* 3C-SiC (F-43m), B on Si's site next to a vacancy of Si, 3C polytype, charge -1, spin 1, about Cs symmetry, nucleus: Si with 4 C at 1.84 to 1.90 Å, 3.73 Å from the atom with the most spin, mean of 2 alike: r²SCAN on HSE06 geometries (remark: the ground state is unsure; may be spin-contaminated; the isotropic part lacks core polarization) Si-29 contact hyperfine constant 14.8 MHz, b(²⁹Si) (A∥ = a + 2b) 0.37 MHz
* diamond cubic Si (Fd-3m), As on Si's site next to Se on Si's site, charge 0, spin 1/2, about C3v symmetry, nucleus: Si with 4 Si at 2.34 to 2.36 Å, 5.8 Å from the atom with the most spin, mean of 3 alike: HSE06 hybrid DFT (remark: probably depends on the cell's size; the isotropic part lacks core polarization) Si-29 contact hyperfine constant -18.1 MHz, b(²⁹Si) (A∥ = a + 2b) -0.39 MHz